Simulation summary

* BaLa8Co4 in I4/m: r2SCAN meta-GGA shear elastic modulus 10 GPa, elastic modulus (E) 27 GPa
* Li2Sr2Zn in C2/c: r2SCAN+rVV10 shear elastic modulus 7 GPa, elastic modulus (E) 19 GPa
* LiMgPdSn in F-43m: r2SCAN+rVV10 shear elastic modulus 43 GPa, elastic modulus (E) 111 GPa
* Li2CeN2 in P-3m1: r2SCAN meta-GGA shear elastic modulus 68 GPa, elastic modulus (E) 171 GPa
* Sr2Cu2ZrSe5 in C2/m: r2SCAN meta-GGA shear elastic modulus 27 GPa, elastic modulus (E) 70 GPa
* Mg2Co5B4 in Pbam: r2SCAN meta-GGA shear elastic modulus 124 GPa, elastic modulus (E) 310 GPa
* Nb6InC4 in Cmcm: r2SCAN meta-GGA shear elastic modulus 119 GPa, elastic modulus (E) 303 GPa
* Rb2PbCl6 in Fm-3m: r2SCAN meta-GGA shear elastic modulus 7 GPa, elastic modulus (E) 18 GPa